Computed values

CaPbSe₄Sr₂ (P2/m) was studied in mBJ, where its electron effective mass equals 0.37 m0.

Within r2SCAN+SOC, In substituting for Ag in Ba4Rh2Ag (I-42d) (1 in 4) is found to have an electronic density of states near the Fermi level (within about 0.4 eV) of 0.487 states/eV per atom.

Within OFR2, the (010) surface of Al₃Sr₂Zn (Cm) (11.7 Å film) is found to have an electron work function of 3.26 eV.

A Si_Sn center in černýite (copper cadmium tin sulphide) (1 in 4) was studied in PBEsol, where its substitution energy equals -0.73 eV.

An I_Se center in Be₂SeTe (I4̄2d) (1 in 16) was studied in r2SCAN, where its unit cell dimension a equals 5.434 Å, its lattice parameter c equals 10.83 Å, its mean distance between the dopant and its 4 nearest neighbours equals 2.563 Å and its relative change in volume per atom equals 0.949 %.

Within TM, an As_Sb center (site 1 of 3) in SbTe (P3̄m1) (1 in 24) is found to have a calculated E_gap (HOMO-LUMO) of 0.041 eV.

The (100) surface of AgSSeY (P2₁) (12.5 Å film) was studied in r2SCAN, where its E_vac − E_VBM equals 5.41 eV.

CaGe₂MnPd (I4̄m2) was studied in PBEsol, where its min. optical phonon freq. at Γ (imag. as negative) equals 89.48 cm^-1.

The (0001) surface of neptunium(III) iodide (P6₃/m) (9.1 Å film) was studied in HSE06 (remark: not the ground state; doubtful: it includes the strain energy of another functional's geometry), where its surface energy equals -0.05 J/m2.

A Hg_Zn center (site 1 of 2) in Cd₄MgTe₇Zn₂ (Imm2) (1 in 4) was studied in r2SCAN, where its calculated largest gap near E_F equals 1.230 eV and its calculated E_gap (HOMO-LUMO) equals 1.230 eV.

Within BEEF-vdW, the (001) surface of MoRh₂ (Pnma) (8.2 Å film) is found to have an electron work function of 4.44 eV.

Within r2SCAN+D3(BJ), a Na_Mg center (site 1 of 3) in CdMg₃S₆Zn₂ (Cm) (1 in 9) is found to have a substitution energy of 2.88 eV.